DFT results

With r²SCAN, we obtain for γ-BiB3O6 (space group P21/c) an average on-site harmonic force constant for bismuth of 178 N/m, an average on-site harmonic force constant for boron of 499 N/m and an average on-site harmonic force constant for oxygen of 387 N/m.
Calculations on HfGeS3 (space group Pnma) with r²SCAN+rVV10 yield an average on-site harmonic force constant for hafnium of 189 N/m, an average on-site harmonic force constant for germanium of 100 N/m and an average on-site harmonic force constant for sulfur of 133 N/m.
Calculations on Heusler Rh2MnAl with r²SCAN yield an average on-site harmonic force constant for rhodium of 176 N/m, an average on-site harmonic force constant for manganese of 175 N/m and an average on-site harmonic force constant for aluminum of 133 N/m.
Calculations on Zn3GaAlSe6 (space group R3) with r²SCAN yield an average on-site harmonic force constant for zinc of 100 N/m, an average on-site harmonic force constant for gallium of 154 N/m, an average on-site harmonic force constant for aluminum of 165 N/m and an average on-site harmonic force constant for selenium of 135 N/m.
Calculations on potassium lanthanum tetraphosphate (space group P2_1) with r²SCAN yield an average on-site harmonic force constant for potassium of 34 N/m, an average on-site harmonic force constant for lanthanum of 199 N/m, an average on-site harmonic force constant for phosphorus of 1032 N/m and an average on-site harmonic force constant for oxygen of 382 N/m.
With r²SCAN+rVV10, we obtain for BiIn2GaS6 (space group P2_1/m) an average on-site harmonic force constant for bismuth of 114 N/m, an average on-site harmonic force constant for indium of 128 N/m, an average on-site harmonic force constant for gallium of 175 N/m and an average on-site harmonic force constant for sulfur of 120 N/m.
Calculations on Na2Mg2FeH8 (space group Pbam) with r²SCAN yield an average on-site harmonic force constant for sodium of 39 N/m, an average on-site harmonic force constant for magnesium of 113 N/m, an average on-site harmonic force constant for iron of 492 N/m and an average on-site harmonic force constant for hydrogen of 79 N/m.
Calculations on BaCuSi2P3 (space group P21/m) with r²SCAN yield an average on-site harmonic force constant for barium of 49 N/m, an average on-site harmonic force constant for copper of 73 N/m, an average on-site harmonic force constant for silicon of 227 N/m and an average on-site harmonic force constant for phosphorus of 161 N/m.
With r²SCAN, we obtain for BaMgGe (space group P4/nmm) an average on-site harmonic force constant for barium of 54 N/m, an average on-site harmonic force constant for magnesium of 67 N/m and an average on-site harmonic force constant for germanium of 70 N/m.
With r²SCAN, we obtain for CuNbO3F (space group P-1) an average on-site harmonic force constant for copper of 218 N/m, an average on-site harmonic force constant for niobium of 583 N/m, an average on-site harmonic force constant for oxygen of 249 N/m and an average on-site harmonic force constant for fluorine of 110 N/m.
Calculations on TlScTe2 (space group R-3m) with r²SCAN+rVV10 yield an average on-site harmonic force constant for thallium of 25 N/m, an average on-site harmonic force constant for scandium of 83 N/m and an average on-site harmonic force constant for tellurium of 74 N/m.
Calculations on Cs2RbF3 (space group I4/mmm) with r²SCAN yield an average on-site harmonic force constant for cesium of 39 N/m, an average on-site harmonic force constant for rubidium of 31 N/m and an average on-site harmonic force constant for fluorine of 29 N/m.
With r²SCAN+rVV10, we obtain for HgC3NH4Cl2 (space group P-1) an average on-site harmonic force constant for nitrogen of 614 N/m, an average on-site harmonic force constant for hydrogen of 225 N/m, an average on-site harmonic force constant for mercury of 121 N/m, an average on-site harmonic force constant for carbon of 804 N/m and an average on-site harmonic force constant for chlorine of 69 N/m.
With r²SCAN, we obtain for CsOsF8 (space group P4/nmm) an average on-site harmonic force constant for cesium of 29 N/m, an average on-site harmonic force constant for osmium of 997 N/m and an average on-site harmonic force constant for fluorine of 183 N/m.
Calculations on CrWO3 (space group P2_1/c) with r²SCAN+U yield an average on-site harmonic force constant for chromium of 302 N/m, an average on-site harmonic force constant for tungsten of 393 N/m and an average on-site harmonic force constant for oxygen of 212 N/m.
With r²SCAN, we obtain for CN (space group Pnnm) an average on-site harmonic force constant for carbon of 708 N/m and an average on-site harmonic force constant for nitrogen of 669 N/m.
With r²SCAN, we obtain for SrSb2O6 (space group P63/mcm) an average on-site harmonic force constant for strontium of 100 N/m, an average on-site harmonic force constant for antimony of 609 N/m and an average on-site harmonic force constant for oxygen of 236 N/m.
Calculations on cadmium diphosphide (space group Pna2_1) with r²SCAN yield an average on-site harmonic force constant for cadmium of 91 N/m and an average on-site harmonic force constant for phosphorus of 193 N/m.
Calculations on kappa-phase Zr9Mo4O3 with r²SCAN yield an average on-site harmonic force constant for zirconium of 169 N/m, an average on-site harmonic force constant for molybdenum of 188 N/m and an average on-site harmonic force constant for oxygen of 149 N/m.
With r²SCAN+U, we obtain for Rb2KNi2F7 (space group I4/mmm) an average on-site harmonic force constant for rubidium of 53 N/m, an average on-site harmonic force constant for potassium of 43 N/m, an average on-site harmonic force constant for nickel of 224 N/m and an average on-site harmonic force constant for fluorine of 89 N/m.
With r²SCAN+rVV10, we obtain for triniobium octachloride (space group P-3m1) an average on-site harmonic force constant for niobium of 313 N/m and an average on-site harmonic force constant for chlorine of 116 N/m.
Calculations on Ca2Al3O5(OH)3 (space group Cmce) with r²SCAN yield an average on-site harmonic force constant for calcium of 136 N/m, an average on-site harmonic force constant for aluminum of 460 N/m, an average on-site harmonic force constant for oxygen of 313 N/m and an average on-site harmonic force constant for hydrogen of 261 N/m.
With r²SCAN+U, we obtain for MgFe(CO3)2 (space group P-1) an average on-site harmonic force constant for magnesium of 154 N/m, an average on-site harmonic force constant for iron of 153 N/m, an average on-site harmonic force constant for carbon of 909 N/m and an average on-site harmonic force constant for oxygen of 410 N/m.
With r²SCAN+rVV10, we obtain for zinc chloride (space group I-42d) an average on-site harmonic force constant for zinc of 127 N/m and an average on-site harmonic force constant for chlorine of 92 N/m.
With r²SCAN+rVV10, we obtain for InSe (space group C2/m) an average on-site harmonic force constant for indium of 116 N/m and an average on-site harmonic force constant for selenium of 103 N/m.
With r²SCAN+rVV10, we obtain for BaAuAs (space group P6_3/mmc) an average on-site harmonic force constant for barium of 65 N/m, an average on-site harmonic force constant for gold of 67 N/m and an average on-site harmonic force constant for arsenic of 95 N/m.
Calculations on Mg4P6ON12 (space group I-43m) with r²SCAN yield an average on-site harmonic force constant for magnesium of 154 N/m, an average on-site harmonic force constant for phosphorus of 807 N/m, an average on-site harmonic force constant for oxygen of 140 N/m and an average on-site harmonic force constant for nitrogen of 466 N/m.
Calculations on FeCoAl12 (space group Amm2) with r²SCAN yield an average on-site harmonic force constant for iron of 183 N/m, an average on-site harmonic force constant for cobalt of 152 N/m and an average on-site harmonic force constant for aluminum of 120 N/m.
Calculations on Be2(AsO4)(OH)·2H2O (space group P2_1/c) with r²SCAN+rVV10 yield an average on-site harmonic force constant for beryllium of 276 N/m, an average on-site harmonic force constant for hydrogen of 247 N/m, an average on-site harmonic force constant for arsenic of 853 N/m and an average on-site harmonic force constant for oxygen of 411 N/m.
With r²SCAN, we obtain for Ta3Al3C (space group Fd-3m) an average on-site harmonic force constant for tantalum of 232 N/m, an average on-site harmonic force constant for aluminum of 175 N/m and an average on-site harmonic force constant for carbon of 260 N/m.
Calculations on C7H6N4Zn (space group C2/c) with r²SCAN+rVV10 yield an average on-site harmonic force constant for zinc of 203 N/m, an average on-site harmonic force constant for carbon of 803 N/m, an average on-site harmonic force constant for nitrogen of 636 N/m and an average on-site harmonic force constant for hydrogen of 226 N/m.
With r²SCAN, we obtain for E-phase TiNiSi an average on-site harmonic force constant for titanium of 182 N/m, an average on-site harmonic force constant for nickel of 174 N/m and an average on-site harmonic force constant for silicon of 227 N/m.